Simulation summary

Within ωB97X-D3(BJ), gas-phase abstraction from VCl₄ by CH₃ to form VCl₃ and CH₃Cl is found to have a C-Cl distance (new bond in the second product) of 1.77 Å, a C-Cl Mayer bond order (new bond in the second product) of 0.97 and a Hirshfeld charge on the C in the second product of -0.08 e.